Calculated properties

formula, symmetry, functional, remark, result
K2HgCdBr6, R3, r2SCAN+rVV10 shifted to the HSE06 gap, -, "calculated energy difference ΔE (absorption onset minus band gap) 0.55 eV; E_onset (direct absorption, α = 10/μm) 2.92 eV; coefficient of direct absorption for 589 nm light 0.017 per μm; η_max of an ideal 0.5 μm thick solar cell (direct transitions only) 11.6 %"
CoGa2TeO8, #65, r2SCAN+U shifted to the HSE06 gap, -, "calculated energy difference ΔE (absorption onset minus band gap) 0.20 eV; E_onset (direct absorption, α = 10/μm) 2.82 eV; coefficient of direct absorption for 589 nm light 0.00 per μm; η_max of an ideal 0.5 μm thick solar cell (direct transitions only) 10.4 %"
Fr2PdAs2, Cmcm, r2SCAN+rVV10 shifted to the HSE06 gap, -, "calculated energy difference ΔE (absorption onset minus band gap) 0.62 eV; E_onset (direct absorption, α = 10/μm) 2.11 eV; coefficient of direct absorption for 589 nm light 9.6 per μm; η_max of an ideal 0.5 μm thick solar cell (direct transitions only) 14.9 %"
As2TeSeI2, #6, r2SCAN+rVV10 shifted to the HSE06 gap, -, "calculated energy difference ΔE (absorption onset minus band gap) 0.08 eV; E_onset (direct absorption, α = 10/μm) 1.91 eV; coefficient of direct absorption for 589 nm light 24 per μm; η_max of an ideal 0.5 μm thick solar cell (direct transitions only) 28.6 %"
La3CoAlS7, P63, r2SCAN shifted to the HSE06 gap, -, "calculated energy difference ΔE (absorption onset minus band gap) 0.04 eV; E_onset (direct absorption, α = 10/μm) 4.09 eV; coefficient of direct absorption for 589 nm light 0.00 per μm; η_max of an ideal 0.5 μm thick solar cell (direct transitions only) 7.5 %"
KCoCrSe3, P21/m, r2SCAN shifted to the HSE06 gap, -, "calculated energy difference ΔE (absorption onset minus band gap) 0.41 eV; E_onset (direct absorption, α = 10/μm) 2.22 eV; η_max of an ideal 0.5 μm thick solar cell (direct transitions only) 18.6 %"
CuAu-ordered CuInS2, -, r2SCAN shifted to the HSE06 gap, -, "calculated energy difference ΔE (absorption onset minus band gap) 0.01 eV; E_onset (direct absorption, α = 10/μm) 2.46 eV; coefficient of direct absorption for 589 nm light 7.4 per μm; η_max of an ideal 0.5 μm thick solar cell (direct transitions only) 32.6 %"
Nb2Te9, #2, r2SCAN+rVV10 shifted to the HSE06 gap, -, "calculated energy difference ΔE (absorption onset minus band gap) 0.10 eV; E_onset (direct absorption, α = 10/μm) 1.41 eV; coefficient of direct absorption for 589 nm light 29 per μm; η_max of an ideal 0.5 μm thick solar cell (direct transitions only) 27.6 %"
NiIn2S4, #74, r2SCAN shifted to the HSE06 gap, -, "calculated energy difference ΔE (absorption onset minus band gap) 0.24 eV; E_onset (direct absorption, α = 10/μm) 2.52 eV; coefficient of direct absorption for 589 nm light 0.38 per μm; η_max of an ideal 0.5 μm thick solar cell (direct transitions only) 17.3 %"
RbLiNd2S4, Cmcm, r2SCAN+rVV10 shifted to the HSE06 gap, 4f levels left out, "calculated energy difference ΔE (absorption onset minus band gap) 0.44 eV; E_onset (direct absorption, α = 10/μm) 3.44 eV; coefficient of direct absorption for 589 nm light 0.00 per μm; η_max of an ideal 0.5 μm thick solar cell (direct transitions only) 3.8 %"
BaHfOS2, #123, r2SCAN shifted to the HSE06 gap, -, "calculated energy difference ΔE (absorption onset minus band gap) 0.19 eV; E_onset (direct absorption, α = 10/μm) 3.20 eV; coefficient of direct absorption for 589 nm light 0.00 per μm; η_max of an ideal 0.5 μm thick solar cell (direct transitions only) 15.7 %"
uzonite (As4S5), -, r2SCAN+rVV10 shifted to the HSE06 gap, -, "calculated energy difference ΔE (absorption onset minus band gap) 0.28 eV; E_onset (direct absorption, α = 10/μm) 3.23 eV; coefficient of direct absorption for 589 nm light 0.00 per μm; η_max of an ideal 0.5 μm thick solar cell (direct transitions only) 6.1 %"